[DFT-PBEsol] Ca3Ag2Ge4 in C2/m, #12 (remark: without LO-TO splitting): top zone-centre optical mode = 224 cm⁻¹
[DFT (LDA)] CoIn8 in P-62m, #189: mean density of states in a window of roughly ±0.2 eV centred on E_F = 0.484 states/eV per atom
[DFT-PBEsol] YFeC in P42/mmc, #131, neutral Y vacancy, 24-atom supercell: mean density of states in a window of roughly ±0.4 eV centred on E_F = 0.806 states/eV per atom, spin polarisation of the electronic states near the Fermi level = -33.55 %, total spin moment per cell = 9.684 μB, largest atomic spin magnetic moment = 1.458 μB
[DD-PBE0] β-dialuminium titanium pentaoxide in Cmcm, #63, P at the Al position, sublattice concentration 1/12: calculated highest occupied to lowest unoccupied eigenvalue gap = 3.413 eV
[DFT-HSE06] YScGa2N4 in P2/m, #10, neutral N-on-Sc antisite, 32-atom supercell: calculated widest gap in the density of states around E_F = 2.613 eV, calculated highest occupied to lowest unoccupied eigenvalue gap = 2.613 eV
[r2SCAN+rVV10] Si2Te in Cmcm, #63: calculated energy band gap = 0.00 eV
[LAK] Ru3PtAl4 in R-3m, #166: mean density of states in a window of roughly ±0.4 eV centred on E_F = 0.328 states/eV per atom
[rMS-RPBEl] UB2 in P6/mmm, neutral O interstitial, 36-atom cell: mean density of states in a window of roughly ±0.4 eV centred on E_F = 0.976 states/eV per atom